DFT results

- Ca2ZrTiO4S2 in I4mm: DFT (LDA) (remark: doubtful) electron effective mass 0.87 mₑ
- trigonal HfSn3S2Se6 in P3m1, under biaxial strain of +1.6% in the (0001) plane: DFT (LDA) electron effective mass 0.40 mₑ